{"compound": "Be3Mn4Si3O12S", "space_group": "P-43n", "method": "r2SCAN", "remark": "not the ground state", "formation energy per atom [eV atom⁻¹]": -2.61}
{"compound": "YScCu₂O₄", "space_group": "P3̄m1", "method": "optPBE-vdW", "remark": "doubtful: it includes the strain energy of another functional's geometry", "formation energy per atom [eV atom⁻¹]": -2.57}
{"compound": "BaCuO2", "space_group": "P3121", "method": "PBEsol", "formation energy per atom [eV atom⁻¹]": -1.63}
{"compound": "Pu₄BiSb₃", "space_group": "Pm3̄m", "method": "LDA", "formation energy per atom [eV atom⁻¹]": -0.53}
{"compound": "MgYAg", "space_group": "P6̄2m", "method": "BEEF-vdW", "formation energy per atom [eV atom⁻¹]": -0.26}
{"compound": "V₅Al", "space_group": "Cmmm", "method": "vdW-DF2", "formation energy per atom [eV atom⁻¹]": -0.11}
{"compound": "Sr₂Ni₂S₅O", "space_group": "Amm2", "method": "PBEsol", "formation energy per atom [eV atom⁻¹]": -1.02}
{"compound": "CaMgAl", "space_group": "P6̄2m", "method": "SG4", "remark": "doubtful: it includes the strain energy of another functional's geometry", "formation energy per atom [eV atom⁻¹]": -0.14}
{"compound": "PtPdGe₂", "space_group": "Pmn2₁", "method": "LDA", "remark": "doubtful: it includes the strain energy of another functional's geometry", "formation energy per atom [eV atom⁻¹]": -0.51}
{"compound": "TlSbO4", "space_group": "Cmmm", "method": "PBEsol", "formation energy per atom [eV atom⁻¹]": -1.06}
{"compound": "Y₄ScAu₅", "space_group": "P4/mmm", "method": "HSE06", "remark": "doubtful: it includes the strain energy of another functional's geometry", "formation energy per atom [eV atom⁻¹]": -0.88}
{"compound": "Sr₂Rh", "space_group": "Fm3̄m", "method": "SCAN+rVV10", "remark": "doubtful: it includes the strain energy of another functional's geometry", "formation energy per atom [eV atom⁻¹]": -0.12}